At the TASK level, Fe<sub>Ge</sub> in NaGaGeS<sub>4</sub> (space group I-4, #82) (1 in every 4 substituted) shows a computed gap between filled and empty levels of 0.776 eV.
At the HSE06 hybrid DFT level, neutral As<sub>Al</sub> (site 2 of 3) in Ga<sub>2</sub>Al<sub>3</sub>P<sub>4</sub>As (space group Imm2, #44) (30-atom supercell) (remark: doubtful) shows a computed gap between filled and empty levels of 0.766 eV.
At the vdW-DF3-opt1 level, Zn<sub>Ga</sub> (site 1 of 2) in GaB<sub>2</sub>P<sub>3</sub> (space group P3m1, #156) (1 in every 8 substituted) shows a computed gap between filled and empty levels of 0.000 eV.
At the r²SCAN+rVV10 level, Zr substituting for In in InN (space group F-43m) (3.7% Zr) shows a computed gap between filled and empty levels of 0.000 eV.
At the DFT-LDA level, Bi<sub>Sn</sub> in ZrSnS<sub>2</sub>Se<sub>2</sub> (space group P-1, #2) (1 in every 4 substituted) shows a computed gap between filled and empty levels of 0.000 eV.
According to vdW-DF2, neutral v<sub>As</sub> (site 1 of 4) in In<sub>4</sub>GaAs<sub>4</sub>Sb (space group Cm, #8) (30-atom supercell) has a computed gap between filled and empty levels of 0.000 eV.
At the r2SCAN meta-GGA level, Ca<sub>Ba</sub> (10-fold site) in Ba<sub>3</sub>Sn<sub>5</sub> (space group Cmcm, #63) (1 in every 12 substituted) shows a computed gap between filled and empty levels of 0.000 eV.
According to r2SCAN meta-GGA, Ga4Al2P3Sb3 (space group P3m1) has a computed gap between filled and empty levels of 0.000 eV.